Computed values

Formula	Case	Functional	Remark	Transition-state energy referenced to the vapour-phase reactant [eV]
the reaction H2O2* → OOH* + H* on Mo(110) precovered with 2.3 acac per nm²	1.75 nm² cell, acac: acetylacetonate	optB88-vdW//rev-vdW-DF2	the same calculation in rev-vdW-DF2 missed its lab check on clean surfaces' barriers; the layer has a lower arrangement that the search missed; only an estimate, as no saddle converged; a reactant or product has no intact minimum	-0.33
the reaction Ir(CH2CHCHCH2)(Cp)* → Ir(CH2CHCCH2)(Cp)* + H* on Ir(111) precovered with 5.6 CO per nm²	1.61 nm² cell	r2SCAN+rVV10//rev-vdW-DF2	the same calculation in rev-vdW-DF2 missed its lab check on clean surfaces' barriers; the barrier may be too low, as DFT didn't follow the whole path; any barrier to entering the layer is left out; the saddle is mainly another motion than the bond's breaking	-1.03
reaction Ru(dmpd)2* → Ru(dmpd)* + dmpd* on Ru(10-15) precovered with 5.9 CO per nm²	1.69 nm² cell, dmpd: 2,4-dimethylpentadienyl	r2SCAN+rVV10//rev-vdW-DF2	the same calculation in rev-vdW-DF2 missed its lab check on clean surfaces' barriers; a lower path may have been missed; any barrier to entering the layer is left out; DFT didn't follow the whole path	-4.08